Calculated properties

trigonal Te in P3221, (0001) surface, 15.9 Å film / DFT-PBEsol / average nearest-neighbour interatomic distance: 2.848 angstrom / separation of the film's two opposite outermost atomic planes: 13.11 angstrom / minimum nearest-neighbour distance: 2.771 angstrom